DFT results

Q: What does r2SCAN with HSE06 band edges give for Mg6SSe5 (space group C2/m)?
A: The p-type pinning energy E_pin(p) − E_VBM is -0.02 eV and the n-type doping limit below the CBM is -0.18 eV.

Q: What does r2SCAN with HSE06 band edges give for Cu4SiP8 (space group I41/a)?
A: The p-type pinning energy E_pin(p) − E_VBM is 0.19 eV and the n-type doping limit below the CBM is 0.43 eV.

Q: What does r2SCAN with HSE06 band edges give for CaF5In (space group C2/c) (remark: only lower bounds)?
A: The p-type pinning energy E_pin(p) − E_VBM is 1.26 eV and the n-type doping limit below the CBM is 1.28 eV.

Task: estimate the r2SCAN+rVV10 with HSE06 band edges result for Ba4In2Te2Se5 (space group P4/mbm).
Answer: p-type pinning energy E_pin(p) − E_VBM 0.27 eV and n-type doping limit below the CBM 0.58 eV

Task: estimate the r2SCAN with HSE06 band edges result for Ba2TiO4 (space group P21/c) (remark: only lower bounds).
Answer: p-type pinning energy E_pin(p) − E_VBM 1.13 eV and n-type doping limit below the CBM 0.32 eV

Q: What does r2SCAN with HSE06 band edges give for scheelite-type O4VY (remark: only lower bounds)?
A: The p-type pinning energy E_pin(p) − E_VBM is 1.29 eV and the n-type doping limit below the CBM is -0.32 eV.

Task: estimate the r2SCAN with HSE06 band edges result for tetragonal BaO2 (space group I4/mmm) (remark: only lower bounds).
Answer: p-type pinning energy E_pin(p) − E_VBM 0.42 eV

Q: What does r2SCAN+rVV10 with HSE06 band edges give for Ag2CdSiSe4 (space group I-42m)?
A: The p-type pinning energy E_pin(p) − E_VBM is 0.19 eV and the n-type doping limit below the CBM is 0.55 eV.

Q: What does r2SCAN with HSE06 band edges give for KMgO9P3 (space group P-6c2) (remark: only lower bounds)?
A: The p-type pinning energy E_pin(p) − E_VBM is 0.46 eV.

Task: estimate the r2SCAN+rVV10 with HSE06 band edges result for Ag2CdS2Se2Sn (space group Fmm2).
Answer: p-type pinning energy E_pin(p) − E_VBM 0.26 eV and n-type doping limit below the CBM 0.04 eV

Task: estimate the r2SCAN with HSE06 band edges result for LaP6Si2 (space group Cmc21).
Answer: p-type pinning energy E_pin(p) − E_VBM -0.10 eV and n-type doping limit below the CBM 0.00 eV

Task: estimate the r2SCAN+rVV10 with HSE06 band edges result for AgCaSbTe3 (space group P21/m).
Answer: p-type pinning energy E_pin(p) − E_VBM 0.25 eV and n-type doping limit below the CBM 0.79 eV

Task: estimate the r2SCAN with HSE06 band edges result for LaO6PdSb (space group P312).
Answer: p-type pinning energy E_pin(p) − E_VBM 2.16 eV

Task: estimate the r2SCAN with HSE06 band edges result for Bi10O24Se3 (space group C2).
Answer: p-type pinning energy E_pin(p) − E_VBM 1.59 eV

Task: estimate the r2SCAN with HSE06 band edges result for ordered Mg0.5Hg0.25Zn0.25S (space group I-42m).
Answer: p-type pinning energy E_pin(p) − E_VBM 0.36 eV and n-type doping limit below the CBM 0.06 eV

Q: What does r2SCAN with HSE06 band edges give for Zn2AlO2N (space group Cmc21)?
A: The p-type pinning energy E_pin(p) − E_VBM is 1.91 eV and the n-type doping limit below the CBM is 0.27 eV.